Simulation summary

crystal, symmetry, system, method, remark, result
AgGa7, No. 225, "neutral interstitial C, 32-atom supercell", GGA-PBEsol, -, maximum atomic displacement in the host lattice 0.365 Å
Ba3RuFe2O9, No. 164, "Fe-site Co, 1 out of 4", r²SCAN, -, substitution energy E_sub 1.51 eV
Ag7Cu2, No. 12, -, HSE, -, mean atomic volume 16.5 A^3/atom
Ti2NbCo3, No. 74, -, PET-OMat-S (machine-learned potential), -, frequency of the lowest Γ-point optical mode (negative values denote imaginary frequencies) -63.09 1/cm
NaAgCdSe2, No. 156, -, PET-MAD-S 1.6 (machine-learned potential), -, mean atomic volume 24.1 A^3/atom
Pd2Au6Al, No. 12, "(110) surface plane, thickness t = 8.7 Å", GGA-PBEsol, -, N(E) within ~0.2 eV of EF 0.412 states/eV per atom
TiRuFeAl, No. 216, "(110) surface plane, thickness t = 4.2 Å", LDA+SOC, -, N(E) within ~0.2 eV of EF 1.067 states/eV per atom; largest on-site spin moment 1.428 μ_B; maximum magnitude of the site-projected orbital moment 0.068 μ_B
Ti5Zn2Al, I4/mmm, "(100) surface, 4.0 Å film", HSE, doubtful: it includes the strain energy of another functional's geometry, E_surf 1.80 J m⁻²
Zr2ZnPd8Ag, No. 107, intermediate pair configuration, r²SCAN, -, lattice constant a 5.714 Å; c 23.20 Å; shortest Zn–Zn distance 3.897 Å
NiAgCu3, No. 160, "(11-20) surface plane, thickness t = 3.9 Å", r²SCAN, -, work function Φ 4.37 eV
Mg2Y3, No. 123, "neutral vacant Mg site (site 1 of 2), yttrium-rich, 40 atoms/cell", GGA-PBEsol, -, E_form 1.41 eV
YSc3In3N7, No. 8, "In-site Hg (site 2 of 3), 1 out of 9", DFT-LDA, doubtful: it includes the strain energy of another functional's geometry, substitution energy E_sub 3.01 eV
Ba2MgB2O6, R-3m, "Cd substituting for B, 1 in 8", GGA-PBEsol, -, total spin moment ms of the cell 1 μ_B; largest on-site spin moment 0.189 μ_B
molybdic anhydride, No. 52, "neutral interstitial F, oxygen-rich, 32 atoms/cell", GGA-PBEsol, -, E_form 0.66 eV
HgZn3S4, P3m1, "(11-20) surface, 7.7 Å film", r²SCAN, -, E_surf 0.37 J m⁻²
PdAuAg4, No. 12, "neutral antisite Au on the Pd sublattice, 36-atom supercell", GGA-PBEsol, -, N(E) within ~0.4 eV of EF 0.293 states/eV per atom
BaGaAl, No. 187, "(11-20) surface plane, thickness t = 4.4 Å", r²SCAN, -, average nearest-neighbor distance 2.756 Å; film thickness measured between the outermost atomic centers 2.476 Å; minimum nearest-neighbour distance 2.387 Å
ordered Sn0.6Ge0.4, No. 44, -, N12, doubtful: it includes the strain energy of another functional's geometry, formation enthalpy 0.05 eV atom⁻¹
ordered Cs0.8K0.2H, No. 166, -, PET-OMat-S (machine-learned potential), -, bulk modulus 10 GPa
W3Al8, -, "film with its surfaces parallel to the (100) planes, film thickness ca. 13 Å, Miller indices {320} referred to the underlying tetragonal lattice", GGA-PBEsol, -, work function Φ 4.19 eV
AuIn2Sn2Sb, R-3m, "(11-20) surface, 8.1 Å film", WC, -, work function Φ 4.32 eV
TaVSi2As2, No. 99, "vanadium-site Cr, 1 out of 4", GGA-PBEsol, -, lattice constant a 3.425 Å; c 7.596 Å; mean dopant-site bond length (CN = 9) 2.562 Å; relative change in volume per atom -0.442 %
W3MoSSe7, Pm, "neutral W-on-Se antisite (site 4 of 7), 24-atom cell, from the pure elements", PET-OMat-S (machine-learned potential), doubtful: it includes the strain energy of another functional's geometry, E_form 5.29 eV
Cs2PaF7, No. 15, "neutral interstitial H, 40-atom supercell", PBEsol0, "doubtful: differences from other cells or methods may come from unequal k-meshes, smearings or other settings", largest on-site spin moment 0.672 μ_B